Computed values

Mo5 W1 [Cmmm] by PBEsol (remark: without LO-TO splitting) -> ω_max(Γ) 265 1/cm
Mg2SiO4 [Fddd] by r2SCAN -> energy difference ΔE with respect to the Fd-3m phase 49.55 meV/atom